DFT results

Bi₂Sb₂SeTe₅ in Pm, isolated sheet, 1 monolayer / r2SCAN+D3(BJ) / mean distance to the nearest neighbour 2.939 Å / height between the outermost atoms 7.567 Å / lattice constant a 4.281 Å / lattice constant b 7.415 Å
delta′-Ti₂N(001) surface in I4₁/amd, 11.1 Å thick / GGA-PBE / mean distance to the nearest neighbour 2.058 Å / distance between the film's outermost nuclei 9.115 Å / shortest distance between two atoms 2.021 Å
RuNiSnSi(100) surface in Pmn2₁, 7.4 Å thick / GGA-PBE / mean distance to the nearest neighbour 2.354 Å / distance between the film's outermost nuclei 5.459 Å / shortest distance between two atoms 2.247 Å
CrI₃ in P3₁12, isolated sheet, 1 monolayer / PBE+D3(BJ) / mean distance to the nearest neighbour 2.715 Å / height between the outermost atoms 3.127 Å / lattice constant a 6.835 Å
HfTaNbC₃(010) surface in Imm2, 4.5 Å thick / r²SCAN / mean distance to the nearest neighbour 2.166 Å / distance between the film's outermost nuclei 2.304 Å / shortest distance between two atoms 2.113 Å
Na₆ZnSn₂(010) surface in C2/m, 8.2 Å thick / GGA-PBE / mean distance to the nearest neighbour 2.953 Å / distance between the film's outermost nuclei 6.051 Å / shortest distance between two atoms 2.575 Å
WMoS₂Se₂ in Pm, isolated sheet, 1 monolayer / PBE+D3(BJ) / mean distance to the nearest neighbour 2.447 Å / height between the outermost atoms 3.253 Å / lattice constant a 3.220 Å / lattice constant b 5.578 Å
CoF₂(100) surface in P4₂/mnm, 6.9 Å thick / GGA-PBEsol / mean distance to the nearest neighbour 1.957 Å / distance between the film's outermost nuclei 6.596 Å / shortest distance between two atoms 1.939 Å
wurtzite ZnTe(11-20) surface, 8.6 Å thick / GGA-PBEsol / mean distance to the nearest neighbour 2.580 Å / distance between the film's outermost nuclei 6.806 Å / shortest distance between two atoms 2.560 Å
LaI(11-20) surface in P6₃/mmc, 6.0 Å thick / GGA-PBE / mean distance to the nearest neighbour 3.284 Å / distance between the film's outermost nuclei 4.442 Å / shortest distance between two atoms 3.212 Å
GaInAsBi(11-20) surface in R3m, 6.7 Å thick / GGA-PBE / mean distance to the nearest neighbour 2.606 Å / distance between the film's outermost nuclei 5.110 Å / shortest distance between two atoms 2.453 Å
RbKCl₂(110) surface in P4/mmm, 19.7 Å thick / GGA-PBE / mean distance to the nearest neighbour 3.235 Å / distance between the film's outermost nuclei 16.54 Å / shortest distance between two atoms 3.159 Å
Si₃H, isolated sheet, H → F in the outermost H layer / GGA-PBEsol / mean distance to the nearest neighbour 1.988 Å / height between the outermost atoms 10.25 Å / distance from a replaced site to the nearest atom of the rest of the film 1.627 Å
Pb₄S₃Se(11-20) surface in R-3m, 10.7 Å thick / GGA-PBE / mean distance to the nearest neighbour 2.840 Å / distance between the film's outermost nuclei 8.707 Å / shortest distance between two atoms 2.748 Å
WMoSi₄(100) surface in C2/m, 11.7 Å thick / GGA-PBEsol / mean distance to the nearest neighbour 2.552 Å / distance between the film's outermost nuclei 10.25 Å / shortest distance between two atoms 2.515 Å
WSiGe(0001) surface in P3₂12, 11.1 Å thick / GGA-PBEsol / mean distance to the nearest neighbour 2.506 Å / distance between the film's outermost nuclei 9.355 Å / shortest distance between two atoms 2.419 Å
PtNiAl₂(100) surface in Pmn2₁, 8.3 Å thick / GGA-PBE / mean distance to the nearest neighbour 2.493 Å / distance between the film's outermost nuclei 6.200 Å / shortest distance between two atoms 2.458 Å
In₂GaP₂As(010) surface in Imm2, 18.3 Å thick / DFT-LDA / mean distance to the nearest neighbour 2.417 Å / distance between the film's outermost nuclei 16.50 Å / shortest distance between two atoms 2.336 Å
α-NiS(11-20) surface in P6₃/mmc, 6.8 Å thick / r²SCAN / mean distance to the nearest neighbour 2.210 Å / distance between the film's outermost nuclei 6.548 Å / shortest distance between two atoms 2.210 Å
CuAl2-type CrSb₂(101) surface, 8.6 Å thick / GGA-PBE / mean distance to the nearest neighbour 2.749 Å / distance between the film's outermost nuclei 7.073 Å / shortest distance between two atoms 2.717 Å
TiNbCN(11-20) surface in R3m, 6.2 Å thick / GGA-PBE / mean distance to the nearest neighbour 2.051 Å / distance between the film's outermost nuclei 4.680 Å / shortest distance between two atoms 1.971 Å
Zr₃Si₂, (100) slab, thickness of about 11 Å, with substitution of the outermost Si by C / GGA-PBE / mean distance to the nearest neighbour 2.422 Å / height between the outermost atoms 9.127 Å / distance from a replaced site to the nearest atom of the rest of the film 1.964 Å
Mg₂SnO₄(010) surface in Pbam, 4.9 Å thick / GGA-PBEsol / mean distance to the nearest neighbour 1.915 Å / distance between the film's outermost nuclei 3.434 Å / shortest distance between two atoms 1.877 Å
CoNiSi₄(11-20) surface in R-3m, 3.7 Å thick / DFT-LDA / mean distance to the nearest neighbour 2.263 Å / distance between the film's outermost nuclei 2.021 Å / shortest distance between two atoms 2.248 Å
TiSSe in P3m1, isolated sheet, 3 layers thick / PBE+D3(BJ) / mean distance to the nearest neighbour 2.453 Å / height between the outermost atoms 14.55 Å / mean spacing of the layers 5.776 Å
AgCuIn₄(100) surface in I422, 13.5 Å thick / GGA-PBEsol / mean distance to the nearest neighbour 2.735 Å / distance between the film's outermost nuclei 12.15 Å / shortest distance between two atoms 2.673 Å
PtNiGeSi(100) surface in Pmn2₁, 3.5 Å thick / GGA-PBEsol / mean distance to the nearest neighbour 2.358 Å / distance between the film's outermost nuclei 2.906 Å / shortest distance between two atoms 2.319 Å
MgZn₄S₅(11-20) surface in R3m, 3.8 Å thick / DFT-LDA / mean distance to the nearest neighbour 2.226 Å / distance between the film's outermost nuclei 2.555 Å / shortest distance between two atoms 2.199 Å
orthorhombic SnSe in Pnma, isolated sheet, 1 monolayer / r2SCAN+rVV10 / mean distance to the nearest neighbour 2.696 Å / height between the outermost atoms 2.913 Å / lattice constant a 4.184 Å / lattice constant b 4.467 Å
Zr3CN2 in P-3m1, (10-10) surface, 11.3 Å film / GGA-PBEsol / mean distance to the nearest neighbour 2.178 Å / distance between the film's outermost nuclei 9.939 Å / shortest distance between two atoms 2.024 Å
Pt2Mo-type MoNi2 in Immm, (001) surface, 3.8 Å film / GGA-PBEsol / mean distance to the nearest neighbour 2.542 Å / distance between the film's outermost nuclei 2.534 Å / shortest distance between two atoms 2.534 Å
PtIr(11-20) surface in R-3m, 5.5 Å thick / GGA-PBEsol / mean distance to the nearest neighbour 2.568 Å / distance between the film's outermost nuclei 4.037 Å / shortest distance between two atoms 2.543 Å